Computed values

[PBEsol] monoclinic ZrMoWO8 [Cm, no. 8] (remark: doubtful): extinction coefficient κ (λ = 193 nm) = 1.305
[PBEsol] cubic Mg4SeO3 [Pm-3m, no. 221]: extinction coefficient κ (λ = 193 nm) = 1.049, directionally averaged long-wavelength refractive index = 2.049, optical birefringence (extraordinary minus ordinary) = 0.000
[TPSS] GeS2 [P42/nmc], Pt substituting for Ge, 1 in 8 (remark: doubtful): extinction coefficient κ (λ = 193 nm) = 1.776
[PBEsol] cubic KTaO3, As-for-Ta substitution (AsTa), dopant: As, 25% (remark: doubtful: two programs disagree under PBEsol): extinction coefficient κ (λ = 193 nm) = 0.938
[mBJ] wurtzite GaN [P63mc, no. 186] (remark: doubtful): extinction coefficient κ (λ = 193 nm) = 0.406
[r2SCAN+D3(BJ)] InGaTe3 [Cmc21] (remark: doubtful): extinction coefficient κ (λ = 193 nm) = 2.298
[PBEsol] orthorhombic CsH2I [Pmmn, no. 59]: extinction coefficient κ (λ = 193 nm) = 1.182, direction-averaged optical dielectric constant = 2.950, directionally averaged long-wavelength refractive index = 1.718
[PBEsol] tetragonal In2CrO6 [I-42m, no. 121] (remark: doubtful: two programs disagree under PBEsol): extinction coefficient κ (λ = 193 nm) = 1.398
[r2SCAN] β-MgMoO4 [C2/m, no. 12] (remark: doubtful: two programs disagree under PBEsol): extinction coefficient κ (λ = 193 nm) = 0.683
[r2SCAN] cubic Ru3Pt5Al8 [Pm-3m, no. 221]: extinction coefficient κ (λ = 193 nm) = 1.383
[PBEsol] monoclinic Ag3Sc2AlO6 [C2/m, no. 12]: extinction coefficient κ (λ = 193 nm) = 0.946, directionally averaged long-wavelength refractive index = 2.475